Calculated properties

Q: What does HSE06 on r2SCAN geometries give for an In atom (bonded to 6 O; 3.14 Å from the defect) at interstitial H (charge +1; as a hydroxyl; nearest metals Ga at 2.5 Å, In at 2.7 Å, In at 2.8 Å, Ga at 3.1 Å and In at 3.1 Å) in amorphous In-Ga-O with In:Ga = 2:1 (remark: such values missed their lab check, which had only other elements; a learned potential made the glass; includes a lasting rearrangement of the glass)?
A: The ¹¹⁵In NMR quadrupolar coupling parameter C_Q is 330 MHz.

Task: estimate the HSE06 on r2SCAN geometries result for an In atom (bonded to 4 O; 3.30 Å from the defect) at interstitial H (charge -1; as H on metal; nearest metals In at 1.9 Å, In at 2.1 Å, Ga at 2.3 Å, Ga at 2.6 Å and In at 2.8 Å) in amorphous phase of In-Ga-Zn-O with 10:1:1 cation stoichiometry (remark: such values missed their lab check, which had only other elements; a learned potential made the glass; usually not the lowest form at this charge).
Answer: ¹¹⁵In NMR quadrupolar coupling parameter C_Q -272 MHz

Task: estimate the LAK on r2SCAN geometries result for an In atom (bonded to 6 O at 2.03 to 2.62 Å) in amorphous phase of In-Ga-Zn-O with 3:2:1 cation stoichiometry (pristine structure from quench run 6) (remark: such values missed their lab check, which had only other elements; a learned potential made the glass; the sign means little, as η is near 1).
Answer: ¹¹⁵In NMR quadrupolar coupling parameter C_Q -286 MHz

Q: What does r2SCAN with semicore states give for an In atom (bonded to 6 O at 2.14 to 2.26 Å) in amorphous In-Ga-Zn oxide (In:Ga:Zn = 2:1:3) (defect-free, quenched sample 3) (remark: such values missed their lab check, which had only other elements; a learned potential made the glass)?
A: The ¹¹⁵In NMR quadrupolar coupling parameter C_Q is 168 MHz.

Task: estimate the r2SCAN result for an In atom (bonded to 4 O and 1 H; to 5 O without the defect; 1.99 Å from the defect) at an O vacancy holding one H (charge +1; as H on metal; the missing O was bonded to 2 In and 1 Ga; nearest metals Ga at 1.8 Å, In at 2.1 Å, In at 2.6 Å, In at 3.2 Å and In at 3.7 Å) in amorphous In-Ga-Zn oxide (In:Ga:Zn = 3:1:1) (remark: such values missed their lab check, which had only other elements; a learned potential made the glass).
Answer: ¹¹⁵In NMR quadrupolar coupling parameter C_Q -293 MHz and quadrupolar asymmetry 0.16

Q: What does r2SCAN with semicore states give for an In atom (bonded to 6 O at 2.12 to 2.52 Å) in amorphous In-Ga oxide (In:Ga = 3:1) (defect-free, quenched sample 5) (remark: such values missed their lab check, which had only other elements; a learned potential made the glass)?
A: The ¹¹⁵In NMR quadrupolar coupling parameter C_Q is 305 MHz.

Task: estimate the r2SCAN result for an In atom (bonded to 6 O; 3.96 Å from the defect) at an O vacancy with one H 3.9 Å away (charge -1; as H on metal; the missing O was bonded to 1 In and 2 Ga; the metals nearest to the vacant site are In at 1.4 Å, Ga at 1.7 Å, Zn at 2.2 Å, Ga at 2.8 Å and Zn at 3.6 Å) in amorphous phase of In-Ga-Zn-O with 1:2:1 cation stoichiometry (remark: such values missed their lab check, which had only other elements; a learned potential made the glass; metals trap two of the electrons, and in HSE06 such forms are almost never as stable as charge +1).
Answer: ¹¹⁵In NMR quadrupolar coupling parameter C_Q -150 MHz and quadrupolar asymmetry 0.38

Q: What does LAK on r2SCAN geometries give for an In atom (bonded to 5 O at 2.03 to 2.46 Å) in amorphous In2O3 (defect-free, quenched sample 7) (remark: such values missed their lab check, which had only other elements; a learned potential made the glass)?
A: The ¹¹⁵In NMR quadrupolar coupling parameter C_Q is 272 MHz.

Q: What does LAK on r2SCAN geometries give for an In atom (bonded to 6 O at 2.11 to 2.49 Å) in amorphous In-Zn oxide (In:Zn = 5:1) (defect-free, quenched sample 5) (remark: such values missed their lab check, which had only other elements; a learned potential made the glass)?
A: The ¹¹⁵In NMR quadrupolar coupling parameter C_Q is 195 MHz.

Task: estimate the LAK on r2SCAN geometries result for an In atom (bonded to 5 O; 3.90 Å from the defect) at an O vacancy with one H 2.1 Å away (charge -1; as H on metal; the missing O was bonded to 2 In, 1 Ga and 1 Zn; the metals nearest to the vacant site are In at 1.3 Å, In at 2.1 Å, Ga at 2.3 Å, Zn at 2.7 Å and Ga at 3.4 Å) in non-crystalline InGaZnO4 formed by cooling at 3 kelvin per picosecond (remark: such values missed their lab check, which had only other elements; a learned potential made the glass; metals trap two of the electrons, and in HSE06 such forms are almost never as stable as charge +1).
Answer: ¹¹⁵In NMR quadrupolar coupling parameter C_Q -240 MHz

Q: What does LAK on r2SCAN geometries give for an In atom (bonded to 5 O; 2.80 Å from the defect) at interstitial H (charge +1; as a hydroxyl; nearest metals Ga at 2.4 Å, Ga at 2.7 Å, In at 2.8 Å, In at 2.8 Å and In at 2.8 Å) in amorphous In-Ga-O with In:Ga = 1:1 (remark: such values missed their lab check, which had only other elements; a learned potential made the glass; the sign means little, as η is near 1)?
A: The ¹¹⁵In NMR quadrupolar coupling parameter C_Q is -230 MHz.

Q: What does HSE06 on r2SCAN geometries give for an In atom (neighbours O at 2.03, 2.03 and 2.10 Å; H at 1.73 Å; nearest metal Zn at 3.25 Å; 1.73 Å from the defect) at an O vacancy holding one H (charge +1; as H on metal; the missing O was bonded to 2 In and 2 Zn; nearest metals Zn at 2.0 Å, In at 2.1 Å, In at 2.1 Å, Ga at 3.7 Å and Ga at 3.7 Å) in amorphous In-Ga-Zn oxide (In:Ga:Zn = 5:1:6) (remark: such values missed their lab check, which had only other elements; a learned potential made the glass; includes a lasting rearrangement of the glass)?
A: The ¹¹⁵In NMR quadrupolar coupling parameter C_Q is -283 MHz and the quadrupolar asymmetry is 0.80.